Simulation summary

According to r²SCAN, monoclinic Ag<sub>2</sub>Au<sub>2</sub>In (space group C2/c) has a D<sub>calc</sub> of 13.24 g/cm^3, an energy relative to the most stable decomposition products of 20 meV atom⁻¹, an atomization energy per atom of 3.13 eV per atom and a DOS at the Fermi level of 0.29 per eV per atom.

According to r²SCAN, CdAlSbSe (space group R3m) has a D<sub>calc</sub> of 4.87 g/cm^3, an energy relative to the most stable decomposition products of -27 meV atom⁻¹ and an atomization energy per atom of 2.98 eV per atom.

According to r²SCAN, OsSi2 (space group Cmce) has a D<sub>calc</sub> of 9.66 g/cm^3, an energy relative to the most stable decomposition products of -105 meV atom⁻¹ and an atomization energy per atom of 6.30 eV per atom. As measured, it has a density of 9.66 g/cm³ (orthorhombic, X-ray density, X-ray diffraction).

At the r²SCAN+rVV10 level, CrSnSe3 (space group R-3) shows a D<sub>calc</sub> of 5.66 g/cm^3, an energy relative to the most stable decomposition products of 109 meV atom⁻¹ and an atomization energy per atom of 3.58 eV per atom.

At the r²SCAN+rVV10 level, orthorhombic SrSbF<sub>5</sub> (space group Pbcm) shows a D<sub>calc</sub> of 4.79 g/cm^3, an energy relative to the most stable decomposition products of -38 meV atom⁻¹ and an atomization energy per atom of 4.62 eV per atom.

At the r²SCAN level, tetragonal TaGa<sub>2</sub> (space group I4<sub>1</sub>/amd) shows a D<sub>calc</sub> of 11.11 g/cm^3, an energy relative to the most stable decomposition products of 83 meV atom⁻¹, an atomization energy per atom of 4.72 eV per atom and a DOS at the Fermi level of 0.25 per eV per atom.

According to r²SCAN+rVV10, monoclinic CsSb<sub>2</sub>F<sub>7</sub> (space group C2/c) has a D<sub>calc</sub> of 4.88 g/cm^3, an energy relative to the most stable decomposition products of -10 meV atom⁻¹ and an atomization energy per atom of 3.96 eV per atom.

According to r²SCAN, trigonal Tm<sub>6</sub>MnGe<sub>2</sub>S<sub>14</sub> (space group P3) has a D<sub>calc</sub> of 5.85 g/cm^3 and an energy relative to the most stable decomposition products of 15 meV atom⁻¹.

At the r²SCAN+rVV10 level, rhombohedral Y<sub>6</sub>ZrO<sub>12</sub> (space group R-3) shows a D<sub>calc</sub> of 5.21 g/cm^3 and an atomization energy per atom of 7.11 eV per atom.

According to r²SCAN+rVV10, tetragonal Ra<sub>2</sub>ZrS<sub>4</sub> (space group I4/mmm) has a D<sub>calc</sub> of 5.52 g/cm^3, an energy relative to the most stable decomposition products of -11 meV atom⁻¹ and an atomization energy per atom of 5.28 eV per atom.

At the r²SCAN+rVV10 level, cubic RuTeSe (space group P2<sub>1</sub>3) shows a D<sub>calc</sub> of 8.61 g/cm^3, an energy relative to the most stable decomposition products of 12 meV atom⁻¹ and an atomization energy per atom of 4.44 eV per atom.

At the r²SCAN level, hexagonal ThCd<sub>3</sub> (space group P6<sub>3</sub>/mmc) shows a D<sub>calc</sub> of 9.51 g/cm^3, an energy relative to the most stable decomposition products of 3 meV atom⁻¹, an atomization energy per atom of 2.47 eV per atom and a DOS at the Fermi level of 0.46 per eV per atom.